| Compound | Case | Method | Remark | Energy barrier measured from the isolated adsorbed reactants [eV] |
|---|---|---|---|---|
| reaction Ru(dmbd)(CO)3* + O* → Ru(dmbd)(CO)2* + CO2* on Ru(0001) precovered with 7.5 O per nm² | 1.59 nm² cell, dmbd: 2,3-dimethylbutadiene | r2SCAN+rVV10//rev-vdW-DF2 | the same calculation in rev-vdW-DF2 missed its lab check on clean surfaces' barriers; an adsorbed state may be short-lived; the barrier may be too high, as the path starts above the reactants' lowest state; only an estimate, as no saddle converged | 3.19 |
| reaction Co(C<sub>2</sub>H<sub>5</sub>)Cl* + H* → CoCl* + C<sub>2</sub>H<sub>6</sub>* on the Al/Co-terminated CoAl(110) surface | - | rev-vdW-DF2 | this method missed its lab check; the program warned about an electronic state; only an estimate, as no saddle converged | 0.45 |
| reaction TiCl4* + Si* → TiCl3* + SiCl* on Si-terminated C54-TiSi2(111) | - | r2SCAN+rVV10//rev-vdW-DF2 | the same calculation in rev-vdW-DF2 missed its lab check; the surface itself rearranges | 0.55 |
| adsorbed Ti(CH<sub>3</sub>)<sub>2</sub> + adsorbed H → adsorbed Ti(CH<sub>3</sub>) + adsorbed CH<sub>4</sub> on Al-terminated Al<sub>3</sub>Ti(110) | - | rev-vdW-DF2 | this method missed its lab check; the saddle is only one stage's, and another may be higher; a lower minimum lies just before the saddle; DFT didn't follow the whole path | 0.76 |
| CH<sub>2</sub>CH(CH<sub>2</sub>)O* + O* → CH<sub>2</sub>CH(CH)O* + OH* on Rh(211) | - | optB88-vdW//rev-vdW-DF2 | the same calculation in rev-vdW-DF2 missed its lab check | 1.20 |
| reaction (MeCp)* + O* → cyclo[C(CH2)CHCHCHCH]* + OH* on Ir(211) | - | RPBE//rev-vdW-DF2 | - | 1.72 |
| H<sub>2</sub>* + F* → HF* + H* over Mo(110) at an F precoverage of 10.7 per nm² | surface cell area 1.12 nm² | rev-vdW-DF2 | this method missed its lab check on clean surfaces' barriers; an adsorbed state may be short-lived; the layer rearranges into a higher form than its reference, and a lower one may exist; the layer has a lower arrangement that the search missed | 1.05 |
| the reaction WBr5* + BH2* → WBr4* + BH2Br* on W(110) | - | rev-vdW-DF2 | this method missed its lab check; only an estimate, as no saddle converged | 0.20 |
| reaction Ni(acac)* + H* → Ni* + Hacac* on Al/Ni-terminated NiAl(110) | Hacac: acetylacetone (enol), acac: acetylacetonate | RPBE//rev-vdW-DF2 | the saddle is only one stage's, and another may be higher; DFT didn't follow the whole path; the top lies below the separated reactants or products | 1.86 |
| O* + NH<sub>3</sub>* → OH* + NH<sub>2</sub>* on Ru/Si-terminated CsCl-type RuSi(110) | - | optB88-vdW//rev-vdW-DF2 | the same calculation in rev-vdW-DF2 missed its lab check | 0.77 |
| the reaction Al(CH3CH(CH2)CH3)3* + TiBr4* → Al(CH3CH(CH2)CH3)3Br* + TiBr3* on Al-terminated γ-TiAl(110) | - | RPBE//rev-vdW-DF2 | may include the slab's own magnetism; the saddle is only one stage's, and another may be higher; DFT didn't follow the whole path | 0.36 |
| CH<sub>3</sub>C(O)O* + O* → CH<sub>2</sub>C(O)O* + OH* on Ni(111) | - | rev-vdW-DF2 | this method missed its lab check; the barrier may be too low, as DFT didn't follow the whole path | 1.48 |
| reaction Ir(CO)<sub>3</sub>* + AlH<sub>3</sub>Cl* → IrH(CO)<sub>3</sub>* + AlH<sub>2</sub>Cl* on the Al/Ir-terminated IrAl(110) surface | - | rev-vdW-DF2 | this method missed its lab check; a bond is so stretched that an adsorbate may be little more than its pieces | 0.81 |
| reaction MoF6* + SiH3* → MoF5* + SiH3F* on Si-terminated hexagonal MoSi2(10-11) | - | rev-vdW-DF2 | this method missed its lab check; the surface itself rearranges; only an estimate, as no saddle converged; further bonds break past the saddle | 1.68 |
| elementary step Al(CH<sub>3</sub>CH(CH<sub>2</sub>)CH<sub>3</sub>)2* + TaI<sub>5</sub>* → Al(CH<sub>3</sub>CH(CH<sub>2</sub>)CH<sub>3</sub>)2I* + TaI<sub>4</sub>* over Al<sub>3</sub>Ta(110) with Al termination | - | r2SCAN+rVV10//rev-vdW-DF2 | the same calculation in rev-vdW-DF2 missed its lab check; close to its periodic image, so may depend on the cell's size; a lower minimum lies just before the saddle; the top lies below the separated reactants or products | -0.17 |
| reaction H2O* + O* → 2 OH* on Si-terminated PtSi(011) (axes b < a < c) | - | optB88-vdW//rev-vdW-DF2 | the same calculation in rev-vdW-DF2 missed its lab check; the surface itself rearranges | 0.02 |
| reaction Ta(N(CH3)2)3(NH)* + H* → Ta(N(CH3)2)2(NH)* + HN(CH3)2* on N-terminated ε-TaN(10-11) | - | optB88-vdW//rev-vdW-DF2 | the same calculation in rev-vdW-DF2 missed its lab check; the saddle is only one stage's, and another may be higher; a much lower path may exist; DFT didn't follow the whole path | 2.05 |
| CH<sub>2</sub>CH* + O* → C<sub>2</sub>H<sub>2</sub>* + OH* on Cu(111) | - | optB88-vdW//rev-vdW-DF2 | the same calculation in rev-vdW-DF2 missed its lab check | 0.92 |
| reaction TaH* + H* → Ta* + H<sub>2</sub>* on Si-terminated TaSi<sub>2</sub>(10-12) | - | r2SCAN+rVV10//rev-vdW-DF2 | the same calculation in rev-vdW-DF2 missed its lab check; the surface itself rearranges | 1.29 |
| conversion of Mo(NH)F<sub>3</sub>* and H* to Mo(NH)F<sub>2</sub>* and HF* on the mixed Mo–N termination of β-Mo<sub>2</sub>N(001) | - | r2SCAN+rVV10//rev-vdW-DF2 | the same calculation in rev-vdW-DF2 missed its lab check | 2.45 |
| HCOOH* + Cl* → HCOO* + HCl* on Co(0001) | - | r2SCAN+rVV10//rev-vdW-DF2 | the same calculation in rev-vdW-DF2 missed its lab check | 1.16 |
| reaction Mo(N(CH3)2)2* + H* → Mo(N(CH3)2)* + HN(CH3)2* on Si-terminated Mo3Si(110) | - | optB88-vdW//rev-vdW-DF2 | the same calculation in rev-vdW-DF2 missed its lab check; the saddle is only one stage's, and another may be higher; DFT didn't follow the whole path | 1.11 |
| formation of SiH<sub>3</sub>SiH<sub>2</sub>* and HF* from Si<sub>2</sub>H<sub>6</sub>* and F* on the Si-terminated (011) facet of IrSi (unit cell with b < a < c) | - | rev-vdW-DF2 | this method missed its lab check; the path may rise further; only an estimate, as no saddle converged | 0.32 |
| reaction SiCH3* + H* → CH4* + Si* on Si-terminated ZrSi2(021) (axes c < a < b) | - | r2SCAN+rVV10//rev-vdW-DF2 | the same calculation in rev-vdW-DF2 missed its lab check | 2.62 |